Computed values

compound	space group	system	theory	calculated electronic band gap [eV]	observed
orthorhombic In2AlSb3	C2221	on the lattice of Ga2AlSb3	HSE06@PBE	1.48	-
cubic perovskite BaTiO3	-	-1.5% biaxial strain in the (001) plane	optB88-vdW	1.67	unstrained BaTiO3 (Pm-3m): band gap 3.41 eV (thermal gap from high-temperature equilibrium conductivity (above 600 C), conductivity minimum vs PO2)
tetragonal Mg2ZrTiO6	I4mm	at 5 GPa	HSE	4.24	-
SnSi9	I-4m2	on the lattice of GeSi9	GGA-PBE	0.18	-